First-principles data

According to r2SCAN on r2SCAN+rVV10 geometries, a C atom (bonded to 3 H and C; one of 3 alike) of intact adsorbed (2,4-dimethylpentadienyl)(ethylcyclopentadienyl)ruthenium on bare (110)-oriented molybdenum surface (surface coverage 0.89 nm⁻²) (remark: partly dissociated, with a bond stretched by over 18%; the hole is probably overscreened in this small cell; a charge-transfer final state, so the main line may lie higher) has an adsorbate's gain of Bader electrons with the core hole (which overstates the charge transfer) of 0.66.